First-principles data

| Formula | Space group | Functional | K_0 [GPa] |
|---|---|---|---|
| YLu3Sb2Te2 | No. 8 | PET-OMAD-S (machine-learned potential) | 52 |